- cubic SnHfO3: r2SCAN theoretical density 8.196 g/cm3, mean nearest-neighbour (NN) spacing 2.231 Å, a-axis length 4.120 Å, smallest separation between any tin atom and another atom 2.913 Å
- ordered Sc0.5Al0.5N (#10): PBEsol a-axis length 5.237 Å, b-axis lattice constant 3.026 Å, lattice constant c 7.417 Å, theoretical density 4.237 g/cm3, mean nearest-neighbour (NN) spacing 2.098 Å, β (conventional cell) 90.51 °